DFT results

Sb-substituted Ge dangling-bond site (two Ge and one O back-bonds) near the GeO2/Ge(001) interface, 0.8 Å into the Ge from interface 1 | HSE (remark: one site in one model; not checked against measurements) | passivation reaction energy (negative if exothermic) exchanging atoms with rhombohedral Sb and Ge (Fermi level at mid-gap of Ge): -0.37 eV